Sr8BiSb2AsBr4 in Pm, #6 | GGA-PBEsol | conduction-band effective mass 0.20 m_0
MgCd3STe3 in R3m | GGA-PBEsol | conduction-band effective mass 0.10 m_0
Cu2HfSe3 in P2_1/m, #11 | HLE17 | conduction-band effective mass 0.70 m_0
Y4HfZr2O12 in P-1, #2 | r²SCAN-L (remark: doubtful) | conduction-band effective mass 2.05 m_0
NaAcPb2SeS3 in Imm2, #44 | TASK | conduction-band effective mass 0.29 m_0
Mg2Ga2S5 in P-3m1, #164 | LDA | conduction-band effective mass 0.20 m_0
InGa5NP4As in R3, #146 | HSE | conduction-band effective mass 0.11 m_0
In2GaAs2Sb in I-4m2 | HSE (remark: doubtful: the gap is so narrow that the bands may be inverted) | conduction-band effective mass 0.02 m_0
SrCuNiF6 in C2, #5 | r²SCAN (remark: doubtful) | conduction-band effective mass 9.23 m_0
MgZn5STe3Se2 in Pm, #6 | GGA-PBEsol | conduction-band effective mass 0.11 m_0
Rb2LiAs in Cmcm, #63 | OFR2 | conduction-band effective mass 0.18 m_0
RbAu2PSe4 in I222, #23 | GGA-PBEsol | conduction-band effective mass 0.64 m_0
InGaAlP3 in Cc, #9 | WC (remark: doubtful) | conduction-band effective mass 0.35 m_0
Ag2HPS4 in P1 | GGA-PBEsol (remark: doubtful) | conduction-band effective mass 0.29 m_0
B2NP in Pmn21 | r²SCAN+D3(BJ)-ATM | conduction-band effective mass 0.62 m_0
Cu4Zn2SiGeS8 in C2, #5 | r²SCAN | conduction-band effective mass 0.26 m_0
ordered GaSe0.5S0.5 in Pm, #6 | HSE12s (remark: doubtful) | conduction-band effective mass 0.41 m_0
NaLiV2Se3S in C2/m | GGA-PBEsol (remark: doubtful: the gap is so narrow that the bands may be inverted) | conduction-band effective mass 0.82 m_0
GeBi2S4 in R-3m, sheet, 2 layers | optB86b-vdW | conduction-band effective mass 0.16 m_0
InGaSe3 in C2/m, #12, 2D form, 2 layers | r²SCAN | conduction-band effective mass 0.20 m_0
Ba4Ca5Se3Te6 in C2 | LDA (remark: doubtful) | conduction-band effective mass 0.36 m_0
Sc4CuAg3O8 in Imm2, #44 | r²SCAN | conduction-band effective mass 0.69 m_0
Rb2ReI6 in Fm-3m, #225 | r²SCAN (remark: not the ground state; doubtful) | conduction-band effective mass 1.03 m_0
GaAlS3 in Pnma, #62 | GGA-PBEsol | conduction-band effective mass 0.52 m_0